Relaxed structures from a DFT study of one impact of a neutral 25 eV O atom on amorphous SiO2 with 1.4 free OH per nm²; incident along the normal, aimed at a point 0.1 Å from the highest Si atom, on a line that passes 1.28 Å from O at the top and 1.96 Å from H 0.1 Å above the top

They can include metastable forms, forms that only their symmetry keeps from distorting, and reference structures, such as a clean host or a free molecule. Many lattices were held, and may come from another functional. Learned potentials proposed many of the starting structures, and made any amorphous part.

A slab after an impact (15 H, 115 O and 58 Si atoms, net moment 1 μB), relaxed in r2SCAN with the first 38 atoms held:
188
Lattice="11.8639 12.0409 0 -12.2324 12.0409 0 0 0 24" pbc="T T F"
H -5.553 8.504 2
H 6.495 8.504 2
H 1.397 2.37 2.221
H -0.609 11.547 2.235
H 1.212 14.411 2.221
H -6.341 16.294 2.189
H 5.707 16.294 2.189
H -0.793 23.588 2.235
O 0.269 11.59 2.618
O 0.085 23.631 2.618
O 0.771 2.226 2.933
O 0.587 14.267 2.933
O -4.071 15.686 3.092
O 7.977 15.686 3.092
H -1.415 4.226 3.212
H -1.599 16.267 3.212
Si -5.477 8.685 3.449
Si 6.571 8.685 3.449
Si -5.627 15.999 3.436
Si 6.421 15.999 3.436
O -4.856 10.182 3.744
O 7.192 10.182 3.744
Si -11.461 12.805 3.654
Si 0.587 12.805 3.654
H 2.94 4.14 3.884
H 2.756 16.181 3.884
Si -2.604 3.98 4.027
Si -2.789 16.021 4.027
O -4.499 7.546 4.092
O -6.972 8.57 4.086
O 5.076 8.57 4.086
O -6.291 14.709 4.147
O 5.757 14.709 4.147
O -4.683 19.587 4.092
O -9.996 12.446 4.21
O 2.052 12.446 4.21
O -5.744 17.223 4.481
O 6.304 17.223 4.481
O -3.213 12.139 4.611
O -0.436 0.75 4.676
O 8.863 12.121 4.75
O -0.61 12.801 4.695
O -2.98 5.374 4.822
O -3.179 17.408 4.839
O -2.332 2.625 4.86
O -2.505 14.67 4.858
Si -4.388 6.188 5.012
O -8.165 10.809 4.997
O 3.851 10.819 4.999
Si -4.171 10.891 5.04
Si -4.585 18.23 5.016
Si 7.872 10.869 5.071
Si -2.081 13.156 5.199
Si -7.801 9.275 5.301
Si 4.217 9.284 5.284
Si 9.998 13.177 5.256
Si 2.83 4.304 5.351
Si -8.97 12.139 5.44
Si 2.694 16.351 5.353
O 2.72 5.895 5.533
Si 3.055 12.154 5.452
O 2.572 17.941 5.519
O 2.827 8.474 5.557
Si -6.977 14.647 5.624
Si 5.088 14.631 5.631
O 2.669 20.523 5.596
O -7.838 13.279 5.708
O 4.196 13.282 5.71
O -3.247 9.828 5.887
O 8.746 9.765 5.923
O -5.385 11.437 6.004
O 6.661 11.44 6.027
O -8.001 15.839 5.973
O 4.111 15.867 5.971
O 1.649 3.552 6.219
O 1.525 15.587 6.221
Si 2.597 7.168 6.488
Si 2.459 19.195 6.504
O -4.592 6.44 6.597
O -6.864 9.157 6.636
O -4.872 18.486 6.591
O 5.106 9.21 6.652
O 6.285 14.814 6.706
O -5.783 14.931 6.683
O -9.808 11.93 6.823
O 2.171 11.988 6.815
O -1.846 13.075 6.786
O 10.365 13.185 6.824
O 1.158 7.037 7.241
O 1.004 19.078 7.227
O -2.927 3.31 7.418
O -3.157 15.318 7.412
Si 8.938 9.613 7.542
Si -3.081 9.654 7.507
O 3.758 7.218 7.637
Si -5.19 11.708 7.6
Si 6.917 11.735 7.611
O 7.888 13.026 7.622
O -4.316 13.055 7.631
O 3.652 19.191 7.626
Si -4.602 14.643 7.718
Si 7.514 14.61 7.71
Si 1.286 3.404 7.815
Si -1.924 14.308 7.825
O -0.561 15.164 7.828
Si 1.038 15.423 7.779
Si -1.663 2.355 7.878
O -0.315 3.226 7.989
O -3.202 8.119 8.001
Si -7.183 8.353 8.021
Si 4.803 8.403 8.031
O -1.678 10.266 8.016
O -3.442 20.112 8.015
Si -4.411 7.029 8.099
Si -4.681 19.055 8.096
O -1.887 22.266 8.053
O 7.701 10.441 8.186
O -4.331 10.456 8.162
Si -10.286 12.434 8.3
Si 1.72 12.473 8.308
O 2.006 2.04 8.394
O 1.799 14.11 8.406
O 1.672 4.815 8.592
O -5.809 7.721 8.588
O 6.178 7.753 8.595
O -11.824 11.992 8.6
O -6.414 12.046 8.637
O 0.171 12.068 8.636
O 5.71 12.157 8.63
O 1.312 16.825 8.602
Si 1.081 6.354 8.726
Si 0.795 18.39 8.697
O -7.857 9.413 9.041
O 4.176 9.44 9.099
O -4.008 5.908 9.206
Si -0.81 10.907 9.229
O -2.306 13.615 9.228
O -4.979 15.041 9.219
O 7.121 15.012 9.208
O -4.367 17.924 9.217
O -0.745 18.447 9.219
Si -0.967 22.922 9.23
O 9.821 13.731 9.295
O -0.407 6.276 9.377
O -9.336 11.693 9.397
O 2.709 11.74 9.375
O 1.848 7.463 9.682
O 1.611 19.407 9.697
O 0.153 9.734 9.775
O 0 21.744 9.776
Si -8.517 10.459 10.094
Si 3.525 10.533 10.11
O -4.464 11.8 10.348
O 7.653 11.881 10.322
Si -6.081 12.192 10.272
Si 6.023 12.262 10.268
Si -3.021 12.645 10.332
Si 9.1 12.708 10.349
O -1.855 11.475 10.4
O 10.277 11.546 10.399
Si 1.138 8.687 10.528
Si -1.473 19.182 10.52
Si 0.961 20.663 10.534
Si -3.84 5.766 10.831
Si -4.799 14.739 10.803
Si 7.308 14.781 10.804
Si -4.126 17.744 10.84
O -7.259 11.21 10.892
O 4.824 11.282 10.856
Si -0.684 6.421 10.995
O -9.586 9.536 10.991
O 2.413 9.663 11.006
O -6.087 13.678 11.004
O 6.013 13.735 11.023
H 6.66 7.385 11.128
O -2.286 6.168 11.203
O -2.529 18.065 11.162
O -4.342 4.272 11.339
O -3.494 13.878 11.339
O 8.599 13.916 11.377
O -4.607 16.255 11.381
O -0.203 19.849 11.426
O 0.034 7.851 11.455
O -4.831 6.768 11.629
O -5.038 18.81 11.65
O 0.101 5.291 11.853
H -4.479 7.628 11.895
H -0.332 4.433 11.967

A free molecule (1 H and 2 O atoms, net moment 1 μB), relaxed in r2SCAN:
3
pbc="F F F"
H 0.031 -0.848 -0.247
O 0.21 0.108 -0.416
O -0.241 0.74 0.662

A slab after an impact (15 H, 115 O and 58 Si atoms, net moment 1 μB), relaxed in PBEsol with the first 38 atoms held:
188
Lattice="11.8639 12.0409 0 -12.2324 12.0409 0 0 0 24" pbc="T T F"
H -5.553 8.504 2
H 6.495 8.504 2
H 1.397 2.37 2.221
H -0.609 11.547 2.235
H 1.212 14.411 2.221
H -6.341 16.294 2.189
H 5.707 16.294 2.189
H -0.793 23.588 2.235
O 0.269 11.59 2.618
O 0.085 23.631 2.618
O 0.771 2.226 2.933
O 0.587 14.267 2.933
O -4.071 15.686 3.092
O 7.977 15.686 3.092
H -1.415 4.226 3.212
H -1.599 16.267 3.212
Si -5.477 8.685 3.449
Si 6.571 8.685 3.449
Si -5.627 15.999 3.436
Si 6.421 15.999 3.436
O -4.856 10.182 3.744
O 7.192 10.182 3.744
Si -11.461 12.805 3.654
Si 0.587 12.805 3.654
H 2.94 4.14 3.884
H 2.756 16.181 3.884
Si -2.604 3.98 4.027
Si -2.789 16.021 4.027
O -4.499 7.546 4.092
O -6.972 8.57 4.086
O 5.076 8.57 4.086
O -6.291 14.709 4.147
O 5.757 14.709 4.147
O -4.683 19.587 4.092
O -9.996 12.446 4.21
O 2.052 12.446 4.21
O -5.744 17.223 4.481
O 6.304 17.223 4.481
O -0.398 0.786 4.741
O -3.186 12.123 4.667
O 8.865 12.121 4.672
O -0.583 12.822 4.743
O -2.961 5.383 4.841
O -3.147 17.425 4.842
O -2.327 2.643 4.906
O -2.511 14.682 4.898
Si -4.388 6.185 5.024
O -8.171 10.828 4.99
O 3.879 10.827 5
Si -4.573 18.226 5.019
Si -4.19 10.889 5.072
Si 7.859 10.888 5.073
Si -7.834 9.282 5.297
Si 4.219 9.28 5.301
Si -2.064 13.167 5.256
Si 9.987 13.168 5.258
Si 2.884 4.339 5.354
O 2.776 5.952 5.447
Si 2.702 16.38 5.353
O 2.578 17.99 5.447
Si -8.995 12.148 5.461
Si 3.053 12.15 5.461
O 2.782 8.53 5.584
Si -6.966 14.642 5.639
Si 5.082 14.645 5.639
O 2.593 20.571 5.577
O -7.872 13.298 5.747
O 4.174 13.302 5.746
O -3.308 9.785 5.926
O 8.739 9.782 5.927
O -5.412 11.478 6.028
O 6.637 11.475 6.029
O -7.918 15.912 5.984
O 4.136 15.92 5.981
O 1.692 3.597 6.224
O 1.522 15.621 6.222
Si 2.585 7.175 6.478
Si 2.398 19.219 6.475
O -4.658 6.398 6.616
O -4.864 18.447 6.604
O -6.931 9.193 6.666
O 5.13 9.18 6.668
O -5.763 14.782 6.718
O 6.286 14.779 6.718
O -9.882 11.942 6.821
O 2.167 11.949 6.823
O -1.788 13.087 6.85
O 10.267 13.085 6.853
O 1.123 6.996 7.204
O 0.936 19.045 7.205
O -3.137 15.297 7.448
O -2.955 3.253 7.454
O 3.744 7.177 7.646
Si -3.159 9.611 7.553
Si 8.887 9.605 7.554
Si -5.214 11.684 7.649
O 3.56 19.218 7.638
Si 6.835 11.681 7.65
Si 1.273 3.394 7.805
O -4.219 12.965 7.772
O 7.831 12.962 7.774
Si -4.565 14.568 7.764
Si 7.481 14.564 7.766
Si 1.095 15.437 7.804
Si -1.687 2.287 7.897
O -0.34 3.188 7.935
Si -1.87 14.331 7.894
O -0.518 15.227 7.924
O -3.235 8.062 8.035
Si -7.243 8.361 8.046
Si 4.809 8.356 8.049
O -1.768 10.285 8.048
O -3.424 20.095 8.03
Si -4.473 6.989 8.125
Si -4.654 19.017 8.115
O -1.956 22.314 8.053
O -4.466 10.347 8.199
O 7.577 10.34 8.198
Si -10.328 12.431 8.32
Si 1.719 12.446 8.319
O 1.997 2.039 8.406
O 1.832 14.092 8.412
O 1.66 4.787 8.615
O -5.867 7.702 8.601
O 6.177 7.68 8.623
O 0.16 12.05 8.644
O 1.479 16.834 8.609
Si 1.039 6.321 8.707
O -11.872 11.993 8.662
O -6.452 12.083 8.661
O 5.598 12.08 8.662
Si 0.862 18.37 8.708
O -7.871 9.391 9.132
O 4.188 9.386 9.14
Si -0.846 10.903 9.247
O -4.994 15.027 9.242
O 7.053 15.025 9.244
O -4.282 17.866 9.211
O -4.105 5.866 9.253
O -2.213 13.691 9.343
O 9.842 13.685 9.347
Si -1.033 22.904 9.265
O -0.464 6.223 9.352
O -9.341 11.702 9.397
O 2.694 11.695 9.395
O -0.637 18.265 9.37
O 1.642 19.482 9.649
O 1.814 7.44 9.651
O 0.113 9.703 9.769
O -0.131 21.666 9.807
Si -8.542 10.479 10.142
Si 3.502 10.479 10.141
Si -6.102 12.223 10.305
Si 5.947 12.219 10.306
O -1.867 11.48 10.438
O 10.183 11.471 10.444
O -4.476 11.816 10.361
O 7.573 11.815 10.357
Si -3.024 12.672 10.358
Si 9.028 12.66 10.359
Si 1.098 8.648 10.525
Si 0.926 20.665 10.554
Si 7.245 14.748 10.838
Si -4.808 14.756 10.839
Si -3.894 5.736 10.885
O 4.77 11.23 10.949
Si -4.074 17.773 10.851
Si -0.713 6.371 10.986
O -9.67 9.611 11.029
O 2.384 9.599 11.029
O -7.273 11.229 10.951
O -6.127 13.717 11.045
O 5.926 13.712 11.049
Si -0.884 18.364 11.024
O -2.323 6.142 11.219
H 6.462 7.159 11.195
O -2.505 18.123 11.229
O -3.509 13.884 11.396
O 8.547 13.878 11.396
O -4.592 16.286 11.404
O 7.477 16.275 11.404
O 0.003 7.805 11.465
O -0.093 19.775 11.549
O -4.928 18.929 11.618
O -4.848 6.745 11.741
O 0.097 5.242 11.841
H -0.331 4.365 11.926
H -4.457 7.608 11.986

A slab after an impact (15 H, 115 O and 58 Si atoms, net moment 1 μB), relaxed in RPBE with the first 38 atoms held:
188
Lattice="11.8639 12.0409 0 -12.2324 12.0409 0 0 0 24" pbc="T T F"
H -5.553 8.504 2
H 6.495 8.504 2
H 1.397 2.37 2.221
H -0.609 11.547 2.235
H 1.212 14.411 2.221
H -6.341 16.294 2.189
H 5.707 16.294 2.189
H -0.793 23.588 2.235
O 0.269 11.59 2.618
O 0.085 23.631 2.618
O 0.771 2.226 2.933
O 0.587 14.267 2.933
O -4.071 15.686 3.092
O 7.977 15.686 3.092
H -1.415 4.226 3.212
H -1.599 16.267 3.212
Si -5.477 8.685 3.449
Si 6.571 8.685 3.449
Si -5.627 15.999 3.436
Si 6.421 15.999 3.436
O -4.856 10.182 3.744
O 7.192 10.182 3.744
Si -11.461 12.805 3.654
Si 0.587 12.805 3.654
H 2.94 4.14 3.884
H 2.756 16.181 3.884
Si -2.604 3.98 4.027
Si -2.789 16.021 4.027
O -4.499 7.546 4.092
O -6.972 8.57 4.086
O 5.076 8.57 4.086
O -6.291 14.709 4.147
O 5.757 14.709 4.147
O -4.683 19.587 4.092
O -9.996 12.446 4.21
O 2.052 12.446 4.21
O -5.744 17.223 4.481
O 6.304 17.223 4.481
O -3.185 12.137 4.642
O 8.859 12.148 4.64
O -0.388 0.79 4.766
O -2.935 5.401 4.846
O -0.57 12.835 4.769
O -3.119 17.443 4.847
O -2.325 2.673 4.961
Si -4.381 6.183 5.042
O -8.167 10.816 4.987
O 3.877 10.813 4.991
O -2.512 14.712 4.96
Si -4.565 18.224 5.039
Si -4.169 10.885 5.084
Si 7.88 10.892 5.081
Si -7.858 9.256 5.312
Si 4.189 9.254 5.313
Si -2.063 13.176 5.275
Si 9.987 13.179 5.274
Si 2.828 4.315 5.35
O 2.608 5.924 5.448
Si 2.644 16.356 5.352
O 2.428 17.966 5.446
Si -8.994 12.139 5.481
Si 3.052 12.139 5.481
O 2.732 8.508 5.603
O 2.548 20.553 5.6
Si -6.972 14.675 5.658
Si 5.076 14.672 5.657
O -7.87 13.309 5.774
O 4.178 13.307 5.773
O -3.237 9.806 5.952
O 8.822 9.823 5.952
O 4.105 15.948 5.985
O -7.943 15.952 5.985
O -5.399 11.456 6.06
O 6.649 11.459 6.059
O 1.669 3.498 6.227
O 1.482 15.546 6.232
Si 2.526 7.145 6.515
Si 2.341 19.19 6.51
O -4.852 18.396 6.647
O -4.66 6.353 6.651
O -6.963 9.149 6.7
O 5.088 9.15 6.701
O -5.768 14.875 6.753
O 6.281 14.864 6.751
O -9.846 11.884 6.877
O 2.198 11.886 6.875
O -1.815 13.072 6.881
O 10.242 13.079 6.881
O 1.092 7.011 7.337
O 0.903 19.059 7.326
O -2.967 3.28 7.6
O 3.758 7.073 7.63
Si -3.112 9.595 7.594
Si 8.936 9.599 7.593
O -3.155 15.316 7.605
O 3.567 19.116 7.627
Si -5.213 11.668 7.697
Si 6.837 11.671 7.696
Si 1.288 3.335 7.84
O -4.278 12.998 7.803
O 7.783 12.994 7.804
Si 7.437 14.599 7.849
Si 1.092 15.379 7.842
Si -4.617 14.602 7.856
Si -1.699 2.262 7.964
O -0.337 3.16 7.99
O -3.208 8.027 8.047
Si -1.892 14.292 7.969
O -0.529 15.189 7.991
O -3.393 20.07 8.04
Si -7.261 8.283 8.075
Si 4.789 8.284 8.074
Si -4.451 6.949 8.174
O -1.726 10.225 8.182
O -4.431 10.337 8.236
O 7.612 10.334 8.235
Si -4.633 18.99 8.165
O -1.913 22.267 8.187
Si -10.274 12.366 8.403
Si 1.77 12.37 8.401
O -10.196 14.031 8.464
O 1.849 14.035 8.462
O 1.705 4.735 8.645
O -5.866 7.654 8.642
O 1.492 16.784 8.649
O 6.187 7.66 8.655
Si 1.051 6.262 8.826
O -11.815 11.923 8.787
O 0.231 11.925 8.789
O -6.439 12.026 8.762
O 5.611 12.035 8.759
Si 0.846 18.317 8.815
O -7.917 9.28 9.189
O 4.139 9.275 9.197
O -4.059 5.862 9.35
O 6.963 15.004 9.345
O -4.256 17.9 9.34
Si -0.804 10.804 9.416
O -2.172 13.559 9.398
O 9.889 13.583 9.402
O -5.086 15.007 9.354
Si -0.986 22.847 9.418
O -0.443 6.126 9.523
O -9.288 11.636 9.506
O 2.764 11.634 9.494
O -0.664 18.202 9.494
O 1.855 7.338 9.809
O 1.652 19.377 9.811
O 0.092 9.555 9.968
O -0.098 21.595 9.975
Si 3.532 10.38 10.249
Si -8.515 10.376 10.251
Si -6.072 12.139 10.419
Si 5.977 12.149 10.415
O -4.433 11.747 10.473
O 7.619 11.762 10.463
Si -2.976 12.61 10.492
Si 9.076 12.621 10.483
O -1.805 11.416 10.632
O 10.243 11.426 10.628
Si 1.135 8.532 10.719
Si 0.949 20.576 10.729
Si 7.223 14.723 10.946
Si -3.902 5.728 11.005
Si -4.828 14.714 10.956
Si -4.123 17.755 10.998
O -7.209 11.086 11.058
O 4.842 11.092 11.053
Si -0.689 6.245 11.178
O -9.616 9.512 11.203
O 2.43 9.514 11.198
O -6.122 13.629 11.204
O 5.929 13.64 11.202
Si -0.906 18.291 11.169
H 6.831 7.55 11.3
O -2.325 6.1 11.403
O -2.541 18.11 11.412
O -3.475 13.873 11.482
O 8.581 13.887 11.476
O 7.435 16.26 11.533
O -4.624 16.247 11.551
O 0.087 7.651 11.705
O -0.098 19.701 11.732
O -4.886 6.76 11.826
O -5.101 18.808 11.802
H -0.407 4.186 12.047
O 0.065 5.043 12.023
H -4.524 7.652 11.994
